Calculated properties

According to GGA-PBEsol, LaCoSb [I41md] has an elastic constant C33 of 138.8 GPa, an elastic constant C44 of 7.61 GPa, a Poisson's ratio (Hill average) of 0.413, a longitudinal speed of sound in a polycrystal of 3.913 km/s, a transverse speed of sound in a polycrystal of 1.506 km/s and an elastic Debye temperature of 179.1 K.
At the GGA-PBEsol level, tetragonal ordered Cd0.5Zn0.5O [I4_1/amd] shows a density of states within about 0.2 eV of the Fermi level of 0.129 states/eV per atom.